First-principles data

Q: What does RPBE//r2SCAN+rVV10 give for the etch step *OH + *OH → *O + H2O(g) (H2O forming from OH and a neighbouring OH; once the site has reacted with 2 HF) on clean m-HfO2(-111) (1.31 nm² supercell) (remark: not checked against measurements; a better way to the gas may need less; other bonds change too; the reference surface relaxed to a lower form)?
A: The desorption energy of the gaseous product is 1.08 eV.

Q: What does r2SCAN+rVV10 give for the etch step *AlF2 + *O + HF(g) + HF(g) → *AlF2-F + *O-H + HF(g) (HF splitting its H-F bond over AlF2 and O, with a second HF as the proton's relay) on amorphous Al2O3 surface with 7.2 fluorine atoms per square nanometer (site whose aluminum atom initially binds F, F, O and O at 1.65, 1.72, 1.79 and 1.82 Å respectively, in-plane cell area 1.11 nm²) (remark: not checked against measurements; a better way to the gas may need less; one patch of a glass that a learned potential made; one site of one small amorphous model; the surface is metastable, as it has a lower form)?
A: The desorption energy of the gaseous product is 0.83 eV.

Q: What does r2SCAN+rVV10 give for the etch step (*O)3SiF + HF(g) + HF(g) → (*O)2SiF2 + *OH + HF(g) (HF breaking the Si-O back bond, with a second HF as the proton's relay) on α-quartz SiO2(10-10) with 7.6 vicinal silanols per nm² (1.31 nm² cell) (remark: not checked against measurements; a better way to the gas may need less; the reference surface relaxed to a lower form)?
A: The desorption energy of the gaseous product is 0.35 eV.

Task: estimate the RPBE//r2SCAN+rVV10 result for the etch step (*Si)SiBr3 + Br(g) → *Si• + SiBr4(g) (Br• breaking the last Si-Si back bond; once the site has reacted with 2 HBr) on Si(100)-(2×1), with one H on each dimer atom (1.18 nm² cell) (remark: not checked against measurements; the path was followed in a higher electronic state).
Answer: desorption energy of the gaseous product -0.29 eV

Task: estimate the RPBE//r2SCAN+rVV10 result for the etch step (*Ge)2GeI2 → the surface without it + GeI2(g) (GeI2 leaving; once the site has reacted with 1 HI) on Ge(111) with one H bonded to every outermost Ge atom (1.25 nm² supercell) (remark: r2SCAN+rVV10 missed its lab check on desorption; the product is barely a minimum).
Answer: desorption energy of the gaseous product -0.38 eV

Task: estimate the r2SCAN+rVV10 result for the reaction N-H* + Hf(NEtMe)4 → N-Hf(NEtMe)3* + HNEtMe (first ligand exchange) on TiN(111) capped by a complete NH layer occupying the next N layer's sites (0.93 nm² supercell) (remark: not checked against measurements; includes a rearrangement after desorption).
Answer: desorption energy of the gaseous product -0.66 eV

Task: estimate the rev-vdW-DF2//r2SCAN+rVV10 result for the etch step (*N)SiF3 + HCl(g) → *NH + SiClF3(g) (HCl breaking the last Si-N back bond; once the site has reacted with 2 HF) on amorphous Si3N4 with 4.3 NH2 and 4.3 NH per nm² (at the Si that starts bonded to F at 1.57, F at 1.58, F at 1.59 and N at 1.68 Å, whose 1.68 Å bond breaks, 1.16 nm² cell) (remark: not checked against measurements; a better way to the gas may need less; its edge-sharing tetrahedra may be unusually reactive; one patch of a glass that a learned potential made; one site of one small amorphous model; the reference surface relaxed to a lower form; the surface is metastable, as it has a lower form).
Answer: desorption energy of the gaseous product 0.16 eV

Task: estimate the HSE06-D3(BJ)//r2SCAN+rVV10 result for the etch step *Ti + *OH + HBr(g) → *Ti-Br + H2O(g) (HBr turning OH into H2O; once the site has reacted with 1 HBr) on clean TiO2 anatase (101) (cell area 1.16 nm²) (remark: not checked against measurements; includes a rearrangement after desorption).
Answer: desorption energy of the gaseous product 0.71 eV

Task: estimate the HSE06-D3(BJ)//r2SCAN+rVV10 result for the etch step (*C)3Si• + Br2(g) → (*C)3SiBr + Br(g) (the dangling bond taking Br from Br2) on 4H-SiC(0001), with one H on each top Si atom (0.98 nm² cell) (remark: not checked against measurements; on the hexagonally stacked one of this polytype's two terraces).
Answer: desorption energy of the gaseous product 0.35 eV

Task: estimate the RPBE//r2SCAN+rVV10 result for the reaction CH3* + H* → CH4(g) (recombinative desorption) at facing atoms of two dimer rows (Si-CH3 and Ge-H) on otherwise clean Si(001) 2×1 (cell area 2.36 nm²) (remark: not checked against measurements; a bare dimer is flat rather than buckled in some state; a structure isn't fully relaxed; includes a rearrangement after desorption).
Answer: desorption energy of the gaseous product -0.94 eV